Simulation summary

compound, case, functional, remark, result
V_O–H complex near the a-HfO2/a-SiO2 interface, "within non-crystalline HfO2, 2.0 Å from interface no. 1", HISS, one site in one model; a metastable level in HSE06; the glass itself may hold the carrier; includes a wider rearrangement of the stack; the same calculation in HSE06 missed its lab check, (-1/-2) charge transition level above the a-HfO2 VBM 5.74 eV; (-2/-3) charge transition level above the a-HfO2 VBM 5.63 eV
interstitial O near the interface of amorphous HfO2 on amorphous Al2O3, "5.5 Å into the amorphous Al2O3 from interface 1, bonded to 1 Al + 1 O at charge +1, bonded to 3 Al at charge -2", r²SCAN, one site in one model; a metastable level in HSE06; the glass itself may hold the carrier; the same calculation in HSE06 missed its lab check, (0/-1) charge transition level above the a-HfO2 VBM 0.78 eV